DFT results

1. NaO (space group Cmce), (110) surface, 8.6 Å film: TASK ionisation energy 2.98 eV